First-principles data

α-cristobalite SiO2(101) with 4.9 single silanols per nm², band of the antisymmetric N-C stretch of CH3 bonded to N (3 modes per cell) at the reacting site after the step B-O-H* + Hf(NMe2)4 → B-O-Hf(NMe2)3* + HNMe2 (earlier: BCl3 binds at O-H and loses Cl as HCl, then H2O replaces the grafted group's Cl with OH, releasing HCl (twice)), 1.6 nm² cell; rev-vdW-DF2 (remark: not checked against measurements; the product may have lower forms); infrared intensity (per cell, field normal to the surface) 20 km/mol